DFT results

When polarite (Pd2PbBi) is calculated with r2SCAN, the average volume per atom is 21.2 Å³ per atom.
When C15H19BBr2Fe [#2] is calculated with r2SCAN+rVV10, the Fe 3d electron count per atom (filled states) is 6.7, the centroid of the occupied Fe 3d PDOS (E_VBM = 0) is -0.57 eV, the B 2p electron count per atom (filled states) is 2.1, the C 2p electron count per atom (filled states) is 3.2, the H 1s electron count per atom (filled states) is 0.7 and the centroid of the occupied H 1s PDOS (E_VBM = 0) is -5.93 eV.